Ti3Al2O [P4132] by r²SCAN => avg. Bader charge (Ti) 0.99 e, avg. Bader charge (Al) -0.75 e, avg. Bader charge (O) -1.46 e
Mg2Pd5Pt [Pbam, #55] by r²SCAN => avg. Bader charge (Mg) 1.63 e, avg. Bader charge (Pd) -0.49 e, avg. Bader charge (Pt) -0.81 e
Mg2Pd4InSn [R-3m, #166] by r²SCAN => avg. Bader charge (Mg) 1.61 e, avg. Bader charge (Pd) -1.00 e, avg. Bader charge (In) 0.42 e, avg. Bader charge (Sn) 0.34 e
La4AgAu3 [Pm] by r²SCAN => avg. Bader charge (La) 1.42 e, avg. Bader charge (Ag) -1.09 e, avg. Bader charge (Au) -1.53 e
NaPbTi2O6 [C2/c, #15] by r²SCAN => avg. Bader charge (Na) 0.90 e, avg. Bader charge (Pb) 1.78 e, avg. Bader charge (Ti) 2.24 e, avg. Bader charge (O) -1.19 e
Y4NiCr3O12 [P-1, #2] by r²SCAN+U => avg. Bader charge (Y) 2.24 e, avg. Bader charge (Ni) 1.32 e, avg. Bader charge (Cr) 1.91 e, avg. Bader charge (O) -1.34 e
PuMn2 [R-3m, #166] by r²SCAN => avg. Bader charge (Pu) 0.60 e, avg. Bader charge (Mn) -0.30 e
RaPt2S4 [P21/m] by r²SCAN => avg. Bader charge (Ra) 1.57 e, avg. Bader charge (Pt) 0.20 e, avg. Bader charge (S) -0.49 e
Co8RuSe8 [Fm-3m, #225] by r²SCAN => avg. Bader charge (Co) 0.42 e, avg. Bader charge (Ru) 0.38 e, avg. Bader charge (Se) -0.47 e
ZrPtAl5 [P4/mmm, #123] by r²SCAN => avg. Bader charge (Zr) 0.93 e, avg. Bader charge (Pt) -4.55 e, avg. Bader charge (Al) 0.72 e
CrZn6 [Fm-3m, #225] by r²SCAN => avg. Bader charge (Cr) 0.50 e, avg. Bader charge (Zn) -0.08 e
(NH4)2SnCl6 [Fm-3m, #225] by r²SCAN+rVV10 => avg. Bader charge (N) -1.13 e, avg. Bader charge (H) 0.50 e, avg. Bader charge (Sn) 2.14 e, avg. Bader charge (Cl) -0.64 e
Er(IO3)3 [P2_1/c, #14] by r²SCAN => avg. Bader charge (Er) 2.32 e, avg. Bader charge (I) 2.74 e, avg. Bader charge (O) -1.17 e
BiInWO6 [P-31c, #163] by r²SCAN => avg. Bader charge (Bi) 2.11 e, avg. Bader charge (In) 2.01 e, avg. Bader charge (W) 3.14 e, avg. Bader charge (O) -1.21 e
K2TlSnBr6 [P2_1/c, #14] by r²SCAN+rVV10 => avg. Bader charge (K) 0.86 e, avg. Bader charge (Tl) 0.68 e, avg. Bader charge (Sn) 1.43 e, avg. Bader charge (Br) -0.64 e
Ba2MgAu3Zn4 [P-4m2, #115] by r²SCAN => avg. Bader charge (Ba) 1.27 e, avg. Bader charge (Mg) 1.36 e, avg. Bader charge (Au) -1.16 e, avg. Bader charge (Zn) -0.10 e